First-principles data

| compound | space group | method | density of states at the Fermi energy [per eV per atom] |
|---|---|---|---|
| cubic AuZnGe | F-43m | DFT (r2SCAN) | 0.27 |
| orthorhombic VFe<sub>4</sub>Rh | Cmmm | DFT (r2SCAN) | 0.62 |
| La3Rh4P4 | Immm | DFT (r2SCAN) | 0.38 |
| orthorhombic Ni<sub>4</sub>AlGe | Pmc2<sub>1</sub> | DFT (r2SCAN) | 0.35 |
| AuGe | Fddd | DFT (r2SCAN) | 0.42 |
| Zr2N | P-3m1 | DFT (r2SCAN) | 0.63 |
| Fe6Zn2B | Fm-3m | DFT (r2SCAN) | 0.35 |
| Sc8RhCu2 | C2/m | DFT (r2SCAN) | 0.43 |